Calculated properties

clean Si(001)-2×1, band of the bend of SiH bonded to C and two Si (mixed with the C-Si stretch of SiH2 bonded to C and Si; skeletal bend at C bonded to four Si; the 2nd highest in wavenumber of 3 such; one mode per cell) at the reacting site after the step Si2H6(g) → Si2H5* + H* (at the two atoms of one dimer (bare Si and bare C)), 2.4 nm² cell by rev-vdW-DF2 (remark: the product may have lower forms) → harmonic wavenumber 695 cm-1
amorphous InGaZnO4 of low density (5.24 g/cm³), H atom (neighbours Zn at 1.63 Å (which has 2 O), Zn at 1.71 Å (3 O); nearest O at 2.58 and 3.10 Å; H at 2.24 Å) at an O vacancy holding two H (charge 0; as two H on metals; the missing O was bonded to 2 Ga and 1 Zn; nearest metals Zn at 1.7 Å, Ga at 2.0 Å, Ga at 2.7 Å, Zn at 2.8 Å and Zn at 3.5 Å) by LAK on r2SCAN geometries (remark: such values missed their lab check, which had only other elements; a learned potential made the glass; includes a lasting rearrangement of the glass) → ²H NMR quadrupolar coupling parameter C_Q 0.059 MHz, quadrupolar asymmetry 0.48
zinc blende GeSi, In<sub>Ge</sub> defect, ordered model, charge -1, no free-carrier scattering by PBEsol (partly with r2SCAN force constants) + T-matrix and Boltzmann transport (remark: the same calculation in r2SCAN missed its lab check on dopants that give free carriers; the real, disordered material conducts heat much less well) → lattice thermal conductivity at room temperature for a defect concentration of 1 × 10¹⁷ cm⁻³ 108 W m⁻¹ K⁻¹, k<sub>L</sub> (300 K, defect conc. 1e18 cm⁻³) 106 W m⁻¹ K⁻¹, lattice thermal conductivity at room temperature for a defect concentration of 1 × 10¹⁹ cm⁻³ 90.8 W m⁻¹ K⁻¹, κ<sub>L</sub> at room temperature with 1 × 10²⁰ defects/cm³ 55.6 W m⁻¹ K⁻¹, lattice thermal conductivity κ<sub>L</sub> (300 K, 1e21 defects/cm³) 25.0 W m⁻¹ K⁻¹
TiO<sub>2</sub> (structure type: anatase), (101) film at -0.5% biaxial strain, space group C2/m, the ideal anatase cell's axes by r2SCAN+rVV10 (remark: not checked against measurements) → lattice constant a 3.786 Å, cell length b 3.756 Å, c-axis lattice constant 9.499 Å, formula-unit volume 33.77 Å³, max. cell-angle deviation from 90° 0.5 °
OH-terminated GaN(0001) with H<sub>2</sub>O replacing OH on one in four of the top Ga atoms, O atom (in ClMoO2; bonded to Mo; accepting an H bond from O; one of 2 alike) of the adsorbed product of the step O-H* + MoO2Cl2 → O-MoO2Cl* + HCl, coverage 0.95 per nm² by PBEsol ΔSCF on r2SCAN+rVV10 geometries (remark: its lab check passed, but had no case like this; the slab has an unscreened polarization field; the surface is metastable, as it has a lower form; the slab's own field lowers the top's lines by roughly 0.2 eV against the substrate's; the product may have lower forms) → E<sub>B</sub>(O 1s) (adsorbate-free surface E<sub>vac</sub> = 0, calibrated to one experimental line) 535.04 eV
clean (0001) facet of Ru, HfCl4 adsorbed on a full inhibitor layer of butanal (bound by butanal → C4H7O* + ½ H2; 3.8 per nm²), 1.57 nm² cell by transition-state theory on r2SCAN+rVV10 (remark: not checked against measurements; it binds more strongly between the inhibitors; with estimated vibrations) → activation energy for molecular desorption from the Arrhenius equation at 250 °C 0.37 eV, log₁₀ of the Arrhenius prefactor for desorption of the intact molecule, in s⁻¹, at 250 °C 16.5, common logarithm of k<sub>des</sub> in s⁻¹ for the molecularly adsorbed species leaving intact at 150 °C 12.1, common logarithm of k<sub>des</sub> in s⁻¹ for the molecularly adsorbed species leaving intact at 250 °C 12.9
the second intermediate in the aqueous cleavage of the Si-N bond of Si(OH)3-NH2 (a cluster model of silicon nitride) by water, 6 further explicit waters, in pure water, associative path; at this point: adduct by ωB97M-V/SMD//B3LYP-D4 → Wiberg bond index (WBI) for the Si-N bond to the departing group 0.44, IAO net charge q(Si) of the central atom 1.86 e, charge of the departing N atom in the intrinsic atomic orbital basis -0.76 e
a shorted capacitor of wurtzite AlN (0001) between Ru(0001) electrodes, 6 cation planes thick, hcp Ru strained to fit the film, abrupt single-domain model by r2SCAN+rVV10 (remark: not checked against measurements; the film is so thin that its interfaces distort its middle) → film-center-to-bulk ratio of out-of-plane polarization 100 %
gas-phase reaction Al(CH3)3 + B(OH)(OSiH3)2 → Al(OB(OSiH3)2)(CH3)2 + CH4, second reactant: a molecular model of boron's hydroxyl; surface modeled: silica by PW6B95-D3(BJ)//ωB97X-D3(BJ) (remark: not checked against measurements; the new group bends back onto the metal, which a surface may not allow) → ΔH<sub>rxn</sub> at 298 K -166.7 kJ/mol
β-Si<sub>3</sub>N<sub>4</sub>(0001) termination carrying 6.0 NH<sub>2</sub> + 6.0 NH per nm², Cl atom (in ClH4HfN2; bonded to Hf; accepting an H bond from N) of the adsorbed product of the step N-HfCl2(NH2)* + NH3 → N-HfCl(NH2)2* + HCl (earlier: HfCl4 binds at N-H and loses Cl as HCl, then NH3 replaces the grafted group's Cl with NH2, releasing HCl), coverage 0.67 per nm² by r2SCAN on r2SCAN+rVV10 geometries (remark: the product may have lower forms) → Bader atomic charge q(Cl) in the electronic ground state -0.76 e, QTAIM charge of Cl in the presence of the core hole, including the hole's charge 0.03 e, ΔN<sub>Bader</sub> of the adsorbate (core-hole state minus ground state, overestimates charge transfer) 0.22
SiHF<sub>3</sub>(ads) on the mixed Mo–Si termination of tetragonal MoSi<sub>2</sub>(110) by RPBE//rev-vdW-DF2 (remark: the same calculation in rev-vdW-DF2 missed its lab check on binding energies) → free energy of adsorption with harmonic vibrational contributions at 200 °C and 10 Pa 0.66 eV, free energy of adsorption with harmonic vibrational contributions at 300 °C and 10 Pa 0.90 eV, free energy of adsorption with harmonic vibrational contributions at 400 °C and 10 Pa 1.14 eV
gaseous SnH2(NCMe), NCMe: acetonitrile by PBE0-D3(BJ) → Sn-L bond length (L bound through H) 1.774 Å, Sn-L bond length (L bound through N) 2.346 Å, IAO net atomic charge on the central tin atom 0.17 e, QTAIM atomic charge q(Sn) at the central atom 0.83 e
isolated neutral Ca–Cs atom pair, lowest electronic state found, relative to the separate atoms by scalar-relativistic MP2 (remark: not checked against measurements) → energy relative to the separated atoms at R = 1.5 Å 37.73 eV, energy relative to the separated atoms at R = 1.6 Å 27.76 eV, energy relative to the separated atoms at R = 2 Å 8.981 eV, energy relative to the separated atoms at R = 2.2 Å 5.685 eV, energy relative to the separated atoms at R = 2.4 Å 3.769 eV, energy relative to the separated atoms at R = 2.6 Å 2.656 eV
amorphous HfO<sub>2</sub> film surface with an areal OH density of 6.7/nm², reaction [C4H9S]* + Hf(OtBu)4 → OtBu* + [C4H9S]Hf(OtBu)3 (Hf(OtBu)4 = tetrakis(tert-butoxo)hafnium) at a full inhibitor layer of butanethiol (bound by BuSH + OH* → C4H9S* + H2O; 3.3 per nm²), less one molecule per cell,, 1.19 nm² cell, gas at 10 Pa by transition-state theory on r2SCAN+rVV10 (remark: not checked against measurements; crowded by its periodic images; in the adsorbed product the ligand only bridges to the surface; no saddle was found; one patch of a glass that a learned potential made; the products lie above the transition state; with estimated vibrations) → lg(r<sub>net</sub> / s⁻¹) per site, competing pathways excluded, T = 150 °C -12.9, lg(r<sub>net</sub> / s⁻¹) per site, competing pathways excluded, T = 250 °C -10.1, lg(r<sub>net</sub> / s⁻¹) per site, competing pathways excluded, T = 350 °C -8.2
adsorbed HI on amorphous SiO<sub>2</sub> at an OH coverage of 4.1 groups per nm², coverage 0.69 per nm², intact by r2SCAN+rVV10 (remark: this method missed its lab check; one small patch, and a learned potential made the glass; the surface is metastable, as it has a lower form) → adsorption energy E<sub>ads</sub> (negative = exothermic) -0.43 eV
elementary step CH<sub>3</sub>CH(CH<sub>3</sub>)NC* + O* → CH<sub>3</sub>CH(CH<sub>2</sub>)NC* + OH* on Ni(111) by harmonic transition-state theory on rev-vdW-DF2 (remark: this method missed its lab check on barriers) → 200 °C forward rate constant per site at unit coverages, log10(k/s⁻¹) -2.8, 300 °C forward rate constant per site at unit coverages, log10(k/s⁻¹) -0.2, 400 °C forward rate constant per site at unit coverages, log10(k/s⁻¹) 1.6, log10 of the backward rate constant in site⁻¹ s⁻¹ at 300 °C and unit coverages 5.2
amorphous In-Ga-Zn oxide (In:Ga:Zn = 1:1:2), O atom (bonded to 1 Ga and 3 Zn; 3.40 Å from the defect) at an O vacancy holding one H (charge +1; as H on metal; the missing O was bonded to 1 In and 2 Zn; nearest metals Zn at 1.8 Å, Zn at 1.9 Å, In at 2.8 Å, Zn at 2.8 Å and Zn at 3.3 Å) by DFT-r2SCAN (remark: not checked against measurements; a learned potential made the glass; without the cell's charged background, about 0.2 eV higher per unit of positive charge; with the core hole its sign may differ) → initial-state chemical shift of the O 1s binding energy from its mean in the defect-free film 0.12 eV, initial-state ΔBE(O 1s) vs. the same atom without the defect 0.11 eV
lutetium-doped Al<sub>0.67</sub>Sc<sub>0.33</sub>N, hexagonal BN-like polymorph with planarity enforced, 8.33% cation-site doping, stress-free, one quasi-random Al28Sc16Lu4N48 cell by DFT-PBEsol (remark: not checked against measurements) → energy relative to the wurtzite phase 41.1 meV per formula unit
adsorbate-free In<sub>2</sub>O<sub>3</sub>(111) (bixbyite), reaction In(tfac)* + Htfac(g) → In(tfac)2* + H* (on O) (tfac = trifluoroacetylacetonate) at a top In atom (originally bonded to 5 O), 1.78 nm² cell by HSE06-D3(BJ)//r2SCAN+rVV10 (remark: not checked against measurements; a state may be metastable) → reaction energy ΔE for taking up the ligand -1.46 eV
protolytic elimination of H<sub>2</sub> from SiH<sub>2</sub>Cl<sub>2</sub> + CH<sub>3</sub>CH(CH<sub>3</sub>)OH to form SiHCl<sub>2</sub>OCH(CH<sub>3</sub>)<sub>2</sub> in the gas phase by ωB97M-V//ωB97X-D3(BJ) → ΔH<sub>rxn</sub> at 298 K -112.7 kJ/mol, Gibbs free energy of reaction at 100 °C and 1 bar -92.6 kJ/mol, Gibbs free energy of reaction at 200 °C and 1 bar -86.8 kJ/mol, Gibbs free energy of reaction at 300 °C and 1 bar -81.1 kJ/mol, Gibbs free energy of reaction at 400 °C and 1 bar -75.6 kJ/mol
reaction SiF* → F* + Si* on Si-terminated C49-TiSi2(021) (axes a < c < b) by rev-vdW-DF2 (remark: the surface itself rearranges) → length of the breaking F-Si bond in the transition state 2.17 Å, rigid-slab imaginary frequency at the first-order saddle point, given as a positive number 172 cm-1, net adsorbate charge at the transition state from Bader analysis -0.48 e, zero-point energy contribution to the forward activation barrier -0.03 eV
hydroxylated α-Al2O3(0001), with 15.3 bridging OH per nm², surface O atom (bonded to 2 Al, and to Mo of the adsorbate; accepting an H bond from O; 0.1 Å above the adsorbate-free surface's top heavy atom) beside the adsorbed product of the step O-H* + Mo(NtBu)2(NMe2)2 → O-Mo(NtBu)2(NMe2)* + HNMe2, coverage 0.73 per nm² by PBEsol ΔSCF on r2SCAN+rVV10 geometries (remark: its lab check passed, but had no case like this; the product may have lower forms) → E<sub>B</sub>(O 1s) (adsorbate-free surface E<sub>vac</sub> = 0, calibrated to one experimental line) 534.42 eV, oxygen 1s core-electron binding energy shift (ΔCEBE) from the same level in the substrate 0.08 eV
amorphous In-Zn oxide (In:Zn = 1:1), O atom (bonded to 3 In; 2.57 Å from the defect) at an O vacancy holding two H (charge +2; as one H on metal and a hydroxyl; the missing O was bonded to 4 In; nearest metals In at 1.9 Å, In at 2.2 Å, In at 2.3 Å, In at 2.3 Å and Zn at 3.5 Å) by LAK on r2SCAN geometries (remark: such values missed their lab check; a learned potential made the glass) → ¹⁷O NMR quadrupolar coupling parameter C_Q -3.09 MHz
cleavage of chlorine from surface-bound SiCl<sub>2</sub>F, with SiClF and Cl both staying adsorbed, on TaSi<sub>2</sub>(10-12) terminated by silicon by harmonic transition-state theory on rev-vdW-DF2 (remark: this method missed its lab check on barriers) → log10 of the forward rate coefficient in s⁻¹ at 200 °C 10.9, log10 of the forward rate coefficient in s⁻¹ at 300 °C 11.2, log10 of the forward rate coefficient in s⁻¹ at 400 °C 11.4, log10 of the backward rate constant in site⁻¹ s⁻¹ at 300 °C and unit coverages 9.5
substitutional Al on the Si site at the Si-terminated CoSi<sub>2</sub>(111)/Ru(0001) coincidence interface, one solute atom per 0.86 nm², matched at 7:13 surface cells, rotated by 5.2°, Ru strained by 2% and 2% by RPBE (remark: the same calculation in r2SCAN missed its lab check; an idealized interface, with no sites tried inside the Ru; the conductor would break within itself first) → Rice-Wang ΔW<sub>sep</sub> per solute, solute retained on the cleaved Ru surface (< 0 embrittling) 1.61 eV
clean Si0.75Ge0.25(001)-2×1, band of the scissor of SiH2 bonded to Si (mixed with the scissor of SiH2 bonded to two Si; one mode per cell) at the reacting site after the step Si2H6(g) → Si2H5* + H* (at the two atoms of one dimer (bare Si and bare Si)), 2.4 nm² cell by r2SCAN+rVV10 (remark: the product may have lower forms) → participation of the named motion in the band 73 %
elementary step N<sub>2</sub>H<sub>4</sub>* + I* → NH<sub>2</sub>NH* + HI* on Mo(110) by RPBE//rev-vdW-DF2 → reaction barrier referenced to the separately adsorbed reactants 2.09 eV
In-Zn-O in the amorphous phase (In:Zn at. ratio 1:3), Zn atom (bonded to 4 O; 3.54 Å from the defect) at interstitial H (charge +1; as a hydroxyl; nearest metals Zn at 2.5 Å, In at 2.6 Å, Zn at 2.6 Å, Zn at 2.6 Å and Zn at 2.6 Å) by LAK on r2SCAN geometries (remark: such values missed their lab check; a learned potential made the glass) → ⁶⁷Zn quadrupolar coupling constant C_Q 17.7 MHz
3C-SiC (F-43m) with Bi on 3.7% of the Si sites (1.8×10²¹ cm⁻³), periodic array of neutral dopants, at the undoped r2SCAN lattice, no spin-orbit coupling by TASK on r2SCAN geometries (remark: not checked against measurements) → doped-to-undoped band velocity ratio at the Fermi surface, corrected for supercell band folding 0.96, Fermi-surface spectral weight of the unfolded band 95 %, Bi-projected weight of the band at E<sub>F</sub> 6.7 %, projection of the pristine host band onto the atom the dopant replaces, at the Fermi surface 2.6 %
Zr_W + H adatom pair in a suspended 2H-WSe<sub>2</sub> monolayer by DFT-HSE06 (remark: the same atoms are lower as another defect; such values missed their lab check) → acceptor ionization energy (0/-1) 0.65 eV, (0/-1) defect level below the bottom of the conduction band 1.43 eV, ε(0/-1) vs. vacuum -4.83 eV
pristine (010) facet of Pnma NiSi (smallest lattice constant b), O atom (bonded to C and Si, and to Si of the surface) of intact adsorbed SiMe3(OMe), coverage 0.89 per nm² by RPBE ΔSCF on r2SCAN+rVV10 geometries (remark: its lab check passed, but had no case like this; the thin slab distorts; the surface is metastable, as it has a lower form) → O 1s binding energy (referenced to the Fermi level, calibrated to one measured line) 533.75 eV
NiAl (Pm-3m), in compression along [100], other stresses relaxed by DFT-r2SCAN → true compressive stress at 0.8% compression 1.00 GPa, true compressive stress at 2% compression 2.71 GPa, true compressive stress at 4% compression 5.97 GPa, true compressive stress at 6% compression 9.92 GPa, true compressive stress at 8% compression 14.7 GPa, true compressive stress at 10% compression 20.8 GPa